Computed values

DFT (r2SCAN) predicts that an O atom (bonded to 2 Ga and 1 Zn; 2.58 Å from the defect) at an O vacancy (charge +2; the missing O was bonded to 1 Ga and 2 Zn; nearest metals Zn at 1.9 Å, Zn at 2.0 Å, Ga at 2.2 Å, Zn at 3.3 Å and Ga at 3.5 Å) in underdense amorphous InGaZnO4 of density 5.24 g/cm³ (remark: such values missed their lab check; a learned potential made the glass) has a quadrupole coupling C_Q of ¹⁷O of -5.00 MHz and a field-gradient asymmetry η of 0.73.